Computed values

PBEsol + Landauer transport run on Si-doped Σ5 (310)[001] symmetric tilt grain boundary in bcc Mo, Mo-site substitution, solute areal density 3.19 nm⁻² (remark: the same calculation in r2SCAN missed its lab check on pure metals' clean boundaries; the solute changed the boundary's structure) finished: RA_doped − RA_clean = 0.303 fΩ m², RA = 0.939 fΩ m², ⟨R⟩, average electron reflection probability = 54.3 %, areal Landauer conductance = 0.5784 ×10¹⁵ S/m²